First-principles data

| formula | symmetry | case | functional | remark | highest zone-center phonon [cm-1] |
|---|---|---|---|---|---|
| orthorhombic TiAl2 | Cmmm | -2% biaxial strain parallel to (100) | HSE03 | without LO-TO splitting | 377 |